DFT results

Formula & Space group & System & Theory & Remark & Result \\
\hline
Cu$_{2}$MgSiTeSe$_{3}$ & Cm, No. 8 & Dy-on-Cu substitution & r2SCAN with HSE06 band edges & further charges may be stable; 4f levels left out & transition level above valence band (+2/0) 1.14 eV; transition level below conduction band (+2/0) 0.63 eV \\
CaCuAs & P63/mmc & Cu on Ca's site & DD-RSH-CAM & - & transition level above valence band (0/-1) 0.00 eV; transition level below conduction band (0/-1) 0.62 eV \\
C6H6AgNO3S & P21/c & H vacancy, site 4e at 0.13 -0.01 0.61 & r2SCAN+rVV10 with HSE06 band edges & further charges may be stable & transition level above valence band (0/-1) 2.39 eV; transition level below conduction band (0/-1) 1.83 eV \\
Sr$_6$YAlB$_6$O$_{18}$ & R$\bar{3}$, no. 148 & vacant O site (Va$_\text{O}$), site 18f at 0.01 0.26 0.2 & HSE06 & - & transition level above valence band (+2/0) 3.87 eV; transition level below conduction band (+2/0) 2.95 eV; transition level above valence band (0/-1) 6.03 eV; transition level below conduction band (0/-1) 0.79 eV; transition level above valence band (-1/-2) 6.35 eV; transition level below conduction band (-1/-2) 0.47 eV \\
β-SiC & - & interstitial Ni atom (Ni$_\text{i}$) & HSE06 & further charges may be stable & transition level above valence band (+1/0) 0.66 eV; transition level below conduction band (+1/0) 1.57 eV \\
MgZn7O8 & P3m1 & interstitial H & r2SCAN with HSE06 band edges & - & transition level above valence band (+1/0) 2.77 eV; transition level below conduction band (+1/0) 0.04 eV \\
orthorhombic perovskite TmLaO$_3$ & - & Tm-site Mg (Mg$_\text{Tm}$) & DD-RSH-CAM & 4f levels left out & transition level above valence band (+1/-1) 1.82 eV; transition level below conduction band (+1/-1) 5.93 eV \\
Zr$_3$SiO$_8$ & I$\bar{4}$2m, no. 121 & native Zr interstitial (Zr$_\text{i}$) & r2SCAN with HSE06 band edges & further charges may be stable & transition level above valence band (+5/+4) 0.35 eV; transition level below conduction band (+5/+4) 5.31 eV; transition level above valence band (+4/+2) 3.31 eV; transition level below conduction band (+4/+2) 2.35 eV; transition level above valence band (+2/+1) 4.66 eV; transition level below conduction band (+2/+1) 0.99 eV \\
okayamalite (Ca$_2$SiB$_2$O$_7$) & - & Si-on-B antisite (Si$_\text{B}$) & HSE06 & - & transition level above valence band (+1/-1) 5.51 eV; transition level below conduction band (+1/-1) 2.21 eV; transition level above valence band (-1/-3) 6.50 eV; transition level below conduction band (-1/-3) 1.22 eV \\
TaON & C2/m, no. 12 & vacant N site (Va$_\text{N}$), site 4i at 0.05 0 0.86 & DD-RSH-CAM & - & transition level above valence band (+3/+1) 2.86 eV; transition level below conduction band (+3/+1) 1.01 eV \\
ZrHf$_3$O$_8$ & P$\bar{1}$, no. 2 & native Hf interstitial (Hf$_\text{i}$) & HSE06 & - & transition level above valence band (+1/0) 4.60 eV; transition level below conduction band (+1/0) 0.91 eV; transition level above valence band (0/-1) 5.05 eV; transition level below conduction band (0/-1) 0.46 eV; transition level above valence band (-1/-2) 5.21 eV; transition level below conduction band (-1/-2) 0.31 eV \\
ZnGaInO$_4$ & P2/m, no. 10 & F-H pair (F$_\text{i}$–H$_\text{i}$), an ordered alloy & PBE0 & - & transition level above valence band (+1/0) 0.94 eV \\
sapphire (Al$_2$O$_3$) & - & Ca-N pair (Ca$_\text{Al}$–N$_\text{O}$) & PBE0 & Ca_Al–N_O(+4) can rearrange into a lower defect; Ca_Al–N_O(+4) may not be converged; the host may rearrange around Ca_Al–N_O(+2); the host may rearrange around Ca_Al–N_O(+4) & transition level above valence band (+4/+2) 0.81 eV \\
anatase (TiO$_2$) & - & Al-F pair (Al$_\text{Ti}$–F$_\text{O}$) & r2SCAN & - & transition level above valence band (+1/0) -0.02 eV \\
Cd$_2$TeSe & I$\bar{4}$2d, no. 122 & vacant Se site (Va$_\text{Se}$) & HSE06 & further charges may be stable & transition level above valence band (+2/0) 1.03 eV; transition level below conduction band (+2/0) 0.43 eV \\
ZnCd$_2$Se$_2$S & Cmc2$_1$, no. 36 & vacant S site (Va$_\text{S}$) & r2SCAN+rVV10 with HSE06 band edges & further charges may be stable & transition level above valence band (+2/0) 0.82 eV; transition level below conduction band (+2/0) 1.20 eV \\